First-principles data

formula; space group; case; theory; result
hexagonal perovskite Ba3MgSb2O9; -; -; r2SCAN; "volumetric mass density 6.36 g/cm^3; formation energy ΔE_cp relative to the most competing phases -65 meV/atom; atomisation energy per atom 5.10 eV atom⁻¹"
CrO(PO4); Pnma, #62; -; r²SCAN+rVV10 with the gap of HSE06, with independent particles; "365 nm k value of the film 0.04; 365 nm refractive index (RI) of the film 2.30"
Sc2O; P-3m1, #164; -; r2SCAN; formation enthalpy -2.11 eV atom⁻¹
LaCoSb2; P4/nmm, #129; -; PBEsol; average volume per atom 23.4 Å³/atom
Th3Bi2As; P-3m1; -; r²SCAN+rVV10; net spin moment 0.00 μB/atom
Ag2BeSiSe4; I-4; -; r²SCAN+rVV10; "G 16 GPa; elastic modulus 44 GPa"
pyrite-type GeN2; -; -; r2SCAN; electronic part of the relative permittivity at the r²SCAN level 6.76
FeCo7; Fm-3m, #225; -; PBEsol, at 300 K with vibrations; vibrationally corrected PBEsol equilibrium volume at 300 K 10.62 Å³/atom
Pr4InTe3; Pm-3m; -; r²SCAN+rVV10; average volume per atom 32.8 Å³/atom
BiNiSe; P2_13, #198; (210) slab; r2SCAN; electron work function 4.63 eV
ZnBeGe2N4; I-4, #82; -; r2SCAN; lattice thermal conductivity along the most conductive direction at 300 K (BTE, r2SCAN) 57.75 W m⁻¹ K⁻¹
Nb4NiGe; P4/mcc, #124; (210) slab, ISPIN = 1; r2SCAN; surface energy 2.67 J/m2
Mg2HgCdS4; I-42m, #121; temperature: 300, mass of: S, mass: 79.0; Boltzmann equation in r²SCAN+rVV10, with S's mass set to 79; "κ_l,avg (300 K, BTE, r2SCAN, mass of one element modified) 2.46 W m⁻¹ K⁻¹; lattice thermal conductivity along the most conductive direction at 300 K (BTE, r2SCAN, atomic mass of one element changed) 2.89 W m⁻¹ K⁻¹; lattice thermal conductivity along the least conductive direction at 300 K (BTE, r2SCAN, one element's atomic mass modified) 1.60 W m⁻¹ K⁻¹; r2SCAN-BTE phonon thermal conductivity anisotropy factor (highest/lowest direction) at 300 K after changing the atomic mass of one element 1.81; κ_lat (avg., isotopically pure, 300 K, r2SCAN-BTE, mass of one element modified) 2.49 W m⁻¹ K⁻¹; average frequency-normalised phonon broadening at 300 K from Boltzmann transport in r2SCAN with a modified mass for one element 2.13 %"
Ag2CdGeTe3Se; Cm; -; HSE06; calculated energy gap 0.63 eV
Sc6CAs2; P2_1/c, #14; (011) slab; r2SCAN; surface energy 1.18 J/m2
TeSeO4; Ima2, #46; -; HSE06; net spin moment 0.00 μB/atom
Mg3MoN4; Pmn2_1, #31; -; r²SCAN with the gap of HSE06, with independent particles; "largest principal refractive index in the long-wavelength limit 2.28; Wemple–DiDomenico oscillator energy 7.1 eV"
Mo3N2; C2/m; (10-1) surface; r2SCAN; electron work function 4.24 eV
HoRuSi2; P2_1/m, #11; -; r2SCAN; "clean-limit London penetration depth (r2SCAN, with any spin-orbit correction) 62 nm; ξ_clean (r²SCAN, incl. spin-orbit coupling correction, if any) 773 nm; λ⟨ω²⟩ (r2SCAN, with any SOC correction) 278 meV²; logarithmic moment ω_log of the Eliashberg spectral function at the r2SCAN level, after any spin-orbit correction 17.4 meV"
Mg2Hg2TeSe3; C2; -; DD-r²SCANH with spin-orbit coupling; calculated energy gap 1.80 eV
BaIn2O4; Pnma, #62; -; r²SCAN+rVV10; static k value 13.7
chalcopyrite CdGeP2; I-42d, #122; (102) slab; r²SCAN+rVV10; surface energy 0.88 J/m2
Mn4Co5Ga; R-3m, #166; (10-14) slab; r2SCAN; surface energy 2.46 J/m2
MnP-type NiGe; -; (210) slab, ISPIN = 1; r²SCAN+rVV10; electron work function 5.03 eV